Simulation summary

amorphous Al₂O₃ surface with 7.2 fluorine atoms per square nanometer, etch step HCl(g) → Cl (on 1 Al) + H (on 1 O), with the surface's O-Al and O-Al parted (HCl splitting its H-Cl bond, starting over Al and O), lateral cell size: 1.11 nm² by HSE06-D3(BJ)//r2SCAN+rVV10 (remark: not checked against measurements; a surface atom is also pulled from its site; one patch of a glass that a learned potential made; the surface is metastable, as it has a lower form) -> reaction energy from separated reactants to product -1.14 eV
4H-SiC (space group P6₃mc, hexagonal), Si–O complex (Si(C)–Oᵢ), 4H polytype, charge +1, spin 1/2, on the quasi-cubic site of C, about C1 symmetry, nucleus: Si with 1 O at 1.63 Å and 3 Si at 2.12 to 2.28 Å, part of the defect and with the most spin by r2SCAN on HSE06 geometries (remark: this charge is never the stable one; the isotropic part lacks core polarization) -> ²⁹Si isotropic hyperfine coupling constant -82.2 MHz, axial spin-dipolar term b of the ²⁹Si A-tensor (A∥ = a_iso + 2b) -53.9 MHz
monoclinic HfO₂, Ba–S complex (Ba(Hf)–S(O)), charge +2, at a 3-fold site of O, C1 symmetry, atom: the defect's S, with 2 O, 3 Hf and 1 Ba as neighbours by r²SCAN -> maximum eigenvalue of the atom's 3×3 on-site Hessian block (all other atoms frozen) 34.8 eV/Å², on-site force constant along the intermediate principal axis (all other atoms fixed) 26.8 eV/Å², on-site IFC (softest axis, other atoms fixed) 19.3 eV/Å²
aqueous [Hf(C6H4NO2)(OH)(H2O)5]²⁺, dodecahedral, singlet, ligand bound by 1 carboxyl O and 1 ring N; ligand, in any protonation state: picolinate by ωB97M-V/SMD//B3LYP-D4 with no outer waters -> orbital energy of the HOMO -10.143 eV, LUMO energy (may be a diffuse state) -0.065 eV, solvation energy ΔE_solv in implicit solvent -963.9 kJ mol⁻¹, molecular dipole moment referenced to the center of mass 21.56 D
ruthenium grain boundary diffusion in fcc iridium at the Σ9 (221)[11̄0] symmetric tilt GB by RPBE (remark: the same calculation in r2SCAN missed its lab check; not relaxed in its magnetic state) -> activation energy difference relative to bulk diffusion, along the easiest direction -1.51 eV, segregation-corrected activation energy difference, Q_gb + E_seg − Q_bulk (easiest direction) -1.55 eV
rutile TiO₂, substitutional Tc on the Ti site, charge +1, spin 1, about C2 symmetry, nucleus: Ti with 6 O at 1.93 to 1.99 Å, 3.58 Å from the atom with the most spin, mean of 2 alike by DD-PBE0 on HSE06 geometries -> spin density integrated over the atom's Voronoi cell 0.016 electrons
a Ga dangling bond (backed by three N) with added S near the interface of Si3N4 on the polar faces of GaN, 0.6 Å into the GaN from interface 1, the Ga face, (0001), of GaN against Si3N4 by HISS (remark: one site in one model; the glass itself may hold the carrier; a lower structure may be missing; the passivant also bonds to other atoms; its rebonding leaves an atom further out short of a bond; the same calculation in HSE06 missed its lab check) -> defect transition level (+3/+2) above E_V of GaN 0.54 eV, defect transition level (+2/+1) above E_V of GaN 0.97 eV
lateral Be diffusion within the coincidence-lattice interface of Rh(111) on Ti-terminated TiN(111), 16:13 lattice match, 13.9° rotation, strains of -0.4% and -0.4% in TiN by RPBE (remark: the same calculation in r2SCAN missed its lab check; an idealized interface) -> energy of Be in the substitutional position above its ground-state configuration there 0.00 eV, relative stability of the Be interstitial/interstitialcy (energy above the lowest-energy Be state there) 0.90 eV
amorphous In-Ga-Zn oxide (In:Ga:Zn = 5:1:3), 14 O atoms (those within 4 Å of the defect) at an O vacancy holding one H (charge -1; as H on metal; the missing O was bonded to 2 In, 1 Ga and 1 Zn; nearest metals Ga at 1.8 Å, In at 2.1 Å, In at 2.2 Å, Zn at 2.2 Å and In at 3.5 Å) by r²SCAN (remark: not checked against measurements; a learned potential made the glass; it may ionize in a larger cell; metals trap two of the electrons, and in HSE06 such forms are almost never as stable as charge +1; without the cell's charged background, about 0.2 eV higher per unit of positive charge) -> mean initial-state ΔE_B(O 1s) relative to the same atoms with no defect -0.12 eV
amorphous In-Ga oxide (In:Ga = 1:2), Ga atom (neighbours O at 1.86, 1.88 and 1.94 Å; H at 1.54 Å; nearest metal Ga at 3.12 Å; 1.54 Å from the defect) at interstitial H (charge -1; as H on metal; nearest metals Ga at 1.5 Å, Ga at 2.5 Å, Ga at 3.0 Å, Ga at 3.1 Å and Ga at 3.3 Å) by r²SCAN (remark: such values missed their lab check; a learned potential made the glass; usually not the lowest form at this charge) -> ⁷¹Ga NMR quadrupolar coupling parameter C_Q -32.3 MHz, EFG asymmetry parameter η 0.82
cubic GaP, substitutional Pd on the Ga site, spin state with total moment 2 μB for defect charge +1 and 3 μB for defect charge 0 by r²SCAN (remark: the spin is unsure; from an extrapolated curve; such barriers missed their lab check, and real ones can be far lower) -> classical hole capture barrier at charge 0 from the configuration coordinate diagram 0.00 eV
C-type Y₂O₃, Ge–O complex (Ge(Y)–Oᵢ), charge 0, spin 1/2, on the Y site with 6 O at a mean 2.28 Å, about C1 symmetry, nucleus: Ge with 4 O at 1.75 to 1.81 Å, part of the defect, 3.83 Å from the atom with the most spin by PBEsol on HSE06 geometries (remark: this charge is never the stable one) -> C_Q(⁷³Ge) 27.3 MHz, spin density integrated over the atom's Voronoi cell 0.012 electrons
CCHCHCHCO* → CHCHCHC* + CO* on Rh(100) by harmonic transition-state theory on r2SCAN+rVV10//rev-vdW-DF2 (remark: the same calculation in rev-vdW-DF2 missed its lab check on barriers) -> log10 k_f(200 °C) in s⁻¹ 9.1, log10 k_f(300 °C) in s⁻¹ 9.9, log10 k_f(400 °C) in s⁻¹ 10.5, log10 of the reverse rate constant in s⁻¹ at 300 °C, per site at unit coverages 2.2
TS2 (Ta–O bond cleavage, Ta₂O₅ model cluster TaO(OH)₂-OTaO(OH)₂, aqueous F⁻ etchant), 2 further explicit waters, etchant at 1 mol/L, a path on which the metal first binds the new group; at this point: Ta-O breaks by B3LYP-D4/C-PCM -> internuclear distance of the scissile Ta–O bond to the leaving group 3.074 Å, imaginary frequency (absolute value) 68 cm⁻¹
In₂O₃ with an amorphous structure, O atom (bonded to 3 In; 3.12 Å from the defect) at interstitial H (charge +1; as a hydroxyl; nearest metals In at 2.5 Å, In at 2.6 Å, In at 2.6 Å, In at 3.0 Å and In at 3.4 Å) by r²SCAN (remark: not checked against measurements; a learned potential made the glass; without the cell's charged background, about 0.2 eV higher per unit of positive charge; with the core hole its sign may differ) -> O 1s binding energy shift in the initial-state approximation, relative to the O mean in the pristine film -0.59 eV, O 1s BE shift (initial state only, same atom, defective minus pristine) 0.04 eV
O vacancy with added 2 F near the interface of HfO2/SiO2 on Si(001) (model 2), 0.0 Å deep in Si, interface 1, top SiO₂/Si(001) interface by HSE (remark: one site in one model) -> net spin polarization N↑ − N↓ in charge state +1 1 μ_B, maximum Hirshfeld spin moment on a single atom (Si), charge state +1 0.49 μ_B
gas-phase reaction between WOF₄ and HF yielding the addition product W(OH)F₅ by ωB97X-D3(BJ) -> Hirshfeld atomic charge on tungsten in reactant 1 1.01 e, second reactant's reacting H–F bond length 0.93 Å, Mayer's bond order for the reacting hydrogen-fluorine bond in the second-listed reactant 0.97
amorphous In-Zn oxide (In:Zn = 2:1), O atom (bonded to 2 In and 2 Zn; 3.43 Å from the defect) at interstitial H (charge -1; as a hydroxyl; nearest metals Zn at 2.4 Å, Zn at 2.5 Å, Zn at 2.5 Å, Zn at 2.6 Å and In at 3.0 Å) by LAK on r2SCAN geometries (remark: such values missed their lab check; a learned potential made the glass; it may ionize in a larger cell; metals trap two of the electrons, and in HSE06 such forms are almost never as stable as charge +1) -> C_Q(¹⁷O) 1.26 MHz
gaseous NbCl5(NHMe2), name: pentachloro(dimethylamine)niobium by binary-encounter-Bethe (BEB) theory on Hartree-Fock orbitals with an ωB97M-V threshold (remark: not checked against measurements) -> k_ion (Maxwellian electrons, k_BT = 2 eV) 3.4e-16 m³/s, k_ion (Maxwellian electrons, k_BT = 3 eV) 3.6e-15 m³/s, k_ion (Maxwellian electrons, k_BT = 5 eV) 2.9e-14 m³/s, k_ion (Maxwellian electrons, k_BT = 10 eV) 1.7e-13 m³/s
amorphous indium-gallium oxide (1:1 In:Ga), Ga atom (bonded to 5 O at 1.91 to 2.03 Å), no defects, quench #8 by r2SCAN with semicore states (remark: such values missed their lab check; a learned potential made the glass) -> ⁷¹Ga NMR quadrupolar coupling parameter C_Q 26.4 MHz
Ga₂O₃ with an amorphous structure, Ga atom (neighbours O at 1.86, 1.87 and 1.88 Å; H at 1.62 Å; nearest metal Ga at 3.03 Å; 1.62 Å from the defect) at an O vacancy holding two H (charge +2; as one H on metal and a hydroxyl; the missing O was bonded to 3 Ga; nearest metals Ga at 1.7 Å, Ga at 2.1 Å, Ga at 2.9 Å, Ga at 3.3 Å and Ga at 3.4 Å) by LAK ΔSCF on r2SCAN geometries (remark: not checked against measurements; a learned potential made the glass; without the cell's charged background, about 0.2 eV higher per unit of positive charge) -> Ga 2p core-level shift (CLS) from the mean Ga binding energy in the pristine film 0.53 eV
one Sr atom on free-standing monolayer 1H-MoS2 with a 21.8° tilt boundary of pentagons and heptagons, with S-S bonds by rev-vdW-DF2 on r2SCAN+rVV10 geometries (remark: the same calculation in r2SCAN+rVV10 missed its lab check) -> binding energy at the most stable site, relative to the free atom (positive = bound) 3.77 eV, energy at the top of the pass-through barrier, relative to the atom far from the sheet 0.74 eV, ΔE_min (ref. adatom on pristine sheet) -2.46 eV, energy change from an adatom on the pristine sheet to the transition state for crossing the sheet 2.04 eV
amorphous indium-gallium oxide (1:5 In:Ga), O atom (neighbours Ga at 1.86 Å (which has 4 O), Ga at 1.90 Å (4 O), Ga at 1.92 Å (4 O); 3.82 Å from the defect) at an O vacancy (charge +2; the missing O was bonded to 1 In and 2 Ga; nearest metals In at 1.9 Å, Ga at 2.0 Å, Ga at 2.6 Å, Ga at 2.7 Å and In at 3.3 Å), convolved with a 1 eV broadening function, energies calibrated on the observed peak of ZnO by r2SCAN with a full core hole (remark: such values missed their lab check; a learned potential made the glass; includes a lasting rearrangement of the glass) -> photon energy at which the O K-edge absorption cross section first reaches 0.25 Mb 533.41 eV, center of gravity of the O K-edge absorption from 528 to 548 eV 538.64 eV, E_peak (O K-edge XAS, peak 1 of 2) 535.7 eV, O K-edge NEXAFS peak energy (2nd peak out of 2) 539.1 eV
Si0.5Ge0.5(100)-(2×1), with one H on each dimer atom, etch step (*Ge)(*Si)(*SiH)GeF + HF(g) → (*Ge)(*Si)GeF2 + *SiH2 (HF breaking the Ge-Si dimer bond), at the Ge that starts bonded to F at 1.77, Si at 2.40, Si at 2.46 and Ge at 2.44 Å, whose 2.46 Å bond breaks, 1.22 nm² cell by RPBE//r2SCAN+rVV10 (remark: not checked against measurements; one random arrangement of the alloy) -> reactant adsorption energy (negative if bound) -0.19 eV, reaction energy from separated reactants to product -0.27 eV
aqueous conversion of [Sr(C6H6O7)(H2O)6] (square antiprismatic, singlet, ligand bound by 2 carboxyl O, protonated at alcohol O and carboxyl O) to [Sr(C6H6O7)(H2O)7] (square antiprismatic, singlet, ligand bound by 1 carboxyl O, protonated at alcohol O and carboxyl O), balanced by liquid water; ligand, in any protonation state: citrate by ωB97M-V/SMD//B3LYP-D4 with 12 explicit outer waters and a learned potential's vibrations (remark: not checked against measurements; unsure by about 10 kJ/mol) -> change in standard Gibbs free energy at 25 °C 7.0 kJ mol⁻¹
extra oxygen atom in an interstitial position near the boundary between HfO₂ (amorphous) and MoS₂ (monolayer), 0.1 Å into the monolayer MoS2 from interface 1, bonded to 1 S at charge 0, bonded to 1 H + 1 Hf at charge -2 by HSE06+D3(BJ) (remark: one site in one model; a metastable level; this method missed its lab check; includes rebonding) -> Franck–Condon level for the -1 → 0 charge change, measured up from the VBM of monolayer MoS₂ 1.60 eV, ionic relaxation energy in charge state 0 after a vertical transition from charge state -1 0.43 eV, mass-weighted displacement ΔQ between charge states 0 and -1 3.6 amu^½ Å
V_N near the Al₀.₅Ga₀.₅N/GaN(0001) interface, with the Al₀.₅Ga₀.₅N pseudomorphic, depth 1.6 Å in GaN, interface 1 = Ga-polar (0001) GaN meeting Al₀.₅Ga₀.₅N, 4 Ga nearest neighbours by r²SCAN (remark: one site in one model; shallow levels aren't counted) -> stable charge state across the GaN band gap 1 e
diamond cubic Si (space group Fd-3m), Zn on Si's site next to interstitial Cr, in its lowest form at each charge by DD-r2SCAN -> min eig(P_ij), elastic dipole tensor, q = -1, E_F − E_VBM = 0 (positive for expansion) 4.6 eV, intermediate principal value of the force dipole tensor (elastic dipole, positive for dilation of the crystal) in the -1 charge state, E_F at the valence band top 4.6 eV, P_max(q = -1, E_F = E_VBM), largest eigenvalue of the elastic dipole tensor (positive = expansion) 6.1 eV
wurtzite InN (space group P63mc), C on In's site, charge +1, C relaxed off the site by HSE (remark: from a small supercell, whose images affect the defect strongly; rough, as an atom is too loosely held to be harmonic) -> stretching constant k(C–N) for the nearest N among atoms neighboring C or its starting site 14.4 eV/Å², C–N bond-stretching force constant k (2nd–3rd closest N among the neighbours of C and of its original site) 11.9 eV/Å², longitudinal spring constant between carbon and its 4th nearest nitrogen atom among the neighbors of its relaxed and initial positions -0.4 eV/Å²
exchange reaction PtF₆(g) + AlI₃(g) → PtF₅I(g) + AlFI₂(g) by PW6B95-D3(BJ) on a saddle from the learned potential OrbMol-v2 (remark: not checked against measurements; DFT didn't confirm this saddle; strong spin-orbit coupling is left out) -> E(TS) − E(separated reactants), triplet path -233.6 kJ mol⁻¹
hydroxylated m-ZrO₂(1̄11) at a bridging OH coverage of 4.5 nm⁻², O atom (bonded to C and Si, and to Zr of the surface) of intact adsorbed SiMe3(OMe), adsorbed at a surface density of 0.75 × 10¹⁴ per cm² by PBEsol ΔSCF on r2SCAN+rVV10 geometries (remark: its lab check passed, but had no case like this; a bond of the surface opens) -> O 1s BE (vs. E_vac of the adsorbate-free surface, one-point calibration to experiment) 537.57 eV, oxygen 1s core-electron binding energy shift (ΔCEBE) from the same level in the substrate 2.74 eV
the fourth transition state in the aqueous cleavage of the Si-O bond of SiF3-OTi(OH)3 (a cluster model of a silicate of Ti) by F⁻, 3 further explicit waters, etchant at 1 mol/L, associative path; at this point: Si-O breaks by B3LYP-D4/C-PCM -> internuclear distance of the scissile Si–O bond to the leaving group 2.747 Å, imaginary frequency (absolute value) 70 cm⁻¹